[DFT-r2SCAN] Mg2Ta4Se3S5 [Pm]: formation enthalpy = -1.24 eV/atom
[DFT-r2SCAN] ScLaO3 [P-6m2, hexagonal]: formation enthalpy = -3.44 eV/atom
[DFT-HSE06] Si8C2Sn3Ge3 [C2, monoclinic] (remark: doubtful: it includes the strain energy of another functional's geometry): formation enthalpy = 0.32 eV/atom
[WC] Ta4ZrC3 [P63/mmc, hexagonal]: formation enthalpy = -0.56 eV/atom